DFT results

amorphous InGaZnO4 of low density (5.53 g/cm³), In atom (neighbours O at 2.08, 2.13, 2.13, 2.22 and 2.39 Å; nearest metal Zn at 3.13 Å; 2.81 Å from the defect) at an O vacancy with one H 3.2 Å away (charge 0; as H on metal; the missing O was bonded to 3 In and 1 Ga; the metals nearest to the vacant site are In at 1.9 Å, Zn at 2.1 Å, In at 2.3 Å, Ga at 3.0 Å and Ga at 3.5 Å) by LAK on r2SCAN geometries (remark: not checked against measurements; a learned potential made the glass; the isotropic part lacks core polarization; this form is never the stable one in HSE06) => isotropic ¹¹⁵In hyperfine coupling 271 MHz, principal ¹¹⁵In hyperfine value (smallest in size) 265 MHz, principal ¹¹⁵In hyperfine value (middle in size) 265 MHz, principal ¹¹⁵In hyperfine value (largest in size) 284 MHz